monoclinic C₄Cl₂F₆Te (C2/c) by rVV10 → calculated E_g (direct) 2.692 eV
monoclinic As₄S₃Se₂ (C2/c), -3.6% strain along [100], no Poisson relaxation by rev-vdW-DF2 → strong-absorption edge at α = 10 × 10⁴ cm⁻¹ 1.367 eV, spectral reflectance at 589 nm 43.39 %, RI at 589 nm 4.076, RI at 193 nm 1.536, imaginary part of the refractive index at 193 nm 1.856
orthorhombic Co₅IrMo₂ (Amm2), sheared by +2.25% between the [010] and [100] axes by rev-vdW-DF2 → calculated band gap 0.00 eV
tetragonal Au₉MnPt₂ (P4/mmm) by OFR2 → DOS near E_F (about ±0.4 eV) 0.392 states/eV per atom, spin polarization around the Fermi energy -12.38 %, maximum site-projected spin moment 4.133 μ_B
orthorhombic CoPd₅ (Amm2) by PET-OMat-S (machine-learned potential) → ΔH_f 0.03 eV atom⁻¹
cubic Ni₃S₄Sn (P-43m) by GAM → DOS near E_F (about ±0.2 eV) 1.077 states/eV per atom, G_Hill 17.04 GPa, polycrystalline Young's modulus (Hill) 43.79 GPa, elastic stiffness constant C11 63.11 GPa, elastic stiffness constant C12 19.35 GPa, elastic stiffness constant C44 14.41 GPa
rhombohedral CrCsTe₂ (R3m), at p = 0.5 GPa by LDA → maximum site-projected spin moment 2.787 μ_B, magnetocrystalline anisotropy energy (MAE, easy axis positive) 0.066 meV/atom, uniaxial magnetocrystalline anisotropy constant K_u (positive for easy axis) 0.361 MJ/m³, orbital part of the moment on the most strongly magnetic element 0.050 μ_B
Bi2RuTiO6 (R-3m) by AM05 → calculated band gap 0.00 eV
monoclinic Se₃Te₂ (Cc) by r2SCAN+D3(BJ) → orientationally averaged effective hole mass (harmonic average) 0.850 m0
CNb₂Sn MAX phase by PBEsol → V/N 15.5 A^3/atom
trigonal Bi₄ScSe₇ (P-3m1) by r2SCAN+rVV10 → volumetric mass density 7.090 g/cm3, mean distance to the closest neighbouring atom 2.835 Å, a 4.110 Å, c lattice constant 22.95 Å, mean bond length between the Sc site and its 6 nearest neighbours 2.787 Å
tetragonal Cd₂GeSe₄ (I-42m) by DD-r2SCANH → calculated E_g (direct) 2.636 eV
monoclinic BeCuGaSe₃ (Cc) by optB86b-vdW (remark: doubtful: it includes the strain energy of another functional's geometry) → total energy with respect to the Cm configuration with 71% unlike-atom pairs -1.051 meV/atom
tetragonal Ge₂La₂Lu₂O (I4/mmm) by r2SCAN → compression modulus 82 GPa
tetragonal LaO₄P (I4₁/a) by r2SCAN → calculated E_g (direct) 5.155 eV [experiment: LaO4P (P21/c): band gap 8.7 eV]
trigonal Al₃SSe₂ (P3m1) by rev-vdW-DF2 → V/N 23.9 A^3/atom